First-principles data

Q: What does r2SCAN+rVV10 give for Y,F-codoped t-HfO$_{2}$ (P42/nmc) with 3.12% Y on the cation sublattice and 1.56% F on the anion sublattice (unstressed, disorder represented by a single Hf$_{31}$YO$_{63}$F quasirandom cell)?
A: The mean bond length of F is 2.245 Å.